Simulation summary

Task: estimate the HSE06 hybrid DFT result for Ta,N-codoped polar orthorhombic HfO2 (Pca2₁) with Ta on 12.5% of cation sites and N on 6.25% of anion sites (stress-free, one quasi-random Hf28Ta4O60N4 cell) (remark: not checked against measurements).
Answer: mean optical permittivity 4.72

Q: What does RPBE//rev-vdW-DF2 give for the reaction CHCHCHC* → CCHCHC* + H* on Ir(211) (remark: not checked against measurements)?
A: The reaction energy (each species adsorbed separately) is -0.05 eV.

Task: estimate the B3LYP-D4/C-PCM with no outer waters result for [Hf(C2H3O2)(OH)3(H2O)2] dissolved in water (distorted octahedral, singlet, ligand bound by 1 carboxyl O; ligand, in any protonation state: acetate).
Answer: bond length from Hf to the ligand's carboxyl O 2.156 Å, shortest bond length from Hf to hydroxide 2.003 Å, longest bond length from Hf to hydroxide 2.012 Å, shortest bond length from Hf to water 2.292 Å and longest bond length from Hf to water 2.351 Å

Q: What does r²SCAN ΔSCF on r²SCAN+rVV10 geometries give for a surface Hf atom (bonded to 4 O and 2 F; 3.4 Å below the surface's top heavy atom) of a-HfO2 with F coverage of 6.7 nm⁻² (remark: its lab check passed, but had no case like this; one small patch, and a learned potential made the glass; the surface is metastable, as it has a lower form; less sure for a transition metal in a compound)?
A: The core-level Hf 4f7/2 binding-energy shift (relative to the substrate's own line) is 0.88 eV, the initial-state part of the Hf 4f7/2 shift (relative to the substrate's own line) is 0.68 eV and the final-state (screening) part of the Hf 4f7/2 shift (relative to the substrate's own line) is 0.20 eV.

Q: What does rev-vdW-DF2//r²SCAN+rVV10 give for the removal of one surface atom as NO(g) on initially bare cubic TaN(100), after replacing 7.8 N per nm² by O (0.77 nm² cell) (remark: not checked against measurements; a rebuilt layer, which a real surface needn't reach; an upper bound; its electronic state is in doubt; the starting surface has a lower form)?
A: The removal energy (at the easiest site found, with any ligands taken from the surface) is 8.23 eV.

Task: estimate the ωB97M-V/C-PCM//B3LYP-D4 result for the reaction of HCl with Zr(OH)2F–OZr(OH)3 (model compound for ZrO2) that cleaves the Zr–O linkage in aqueous solution (3 further explicit waters, etchant at 1 mol/L, its parts already together, a path on which the metal first binds the new group) (remark: this method missed its lab check; includes the metal's uptake of water; the metal may hold too few waters; forms with a further bridge, which can be much lower, were left out).
Answer: Gibbs energy of the reactant complex relative to the separated reactants (25 °C) -127.5 kJ/mol, Gibbs energy of the first transition state relative to the separated reactants (Zr-Cl forms, 25 °C) -118.1 kJ/mol, Gibbs energy of the intermediate relative to the separated reactants (with the bond whole and a new group other than water on the metal, 25 °C) -183.9 kJ/mol, Gibbs energy of the second transition state relative to the separated reactants (Zr-O breaks, 25 °C) -117.7 kJ/mol and Gibbs energy of the product complex relative to the separated reactants (25 °C) -139.6 kJ/mol

Q: What does rev-vdW-DF2 give for C–O bond scission of adsorbed CO to C* and O* on Mo(110) (remark: not checked against measurements)?
A: The reaction energy (each species adsorbed separately) is -1.73 eV.

Task: estimate the HSE06 on r²SCAN+rVV10 geometries result for Zr:HfO2 in the monoclinic P21/c structure at 50% cation substitution, the dopants filling consecutive adjacent cation planes normal to the polar phase's c axis (stress-free, Hf16Zr16O64 cell) (remark: not checked against measurements).
Answer: highest filled level relative to the polar Pca21 phase's (aligned at the anions) 0.02 eV and lowest empty level relative to the polar Pca21 phase's (aligned at the anions) -0.23 eV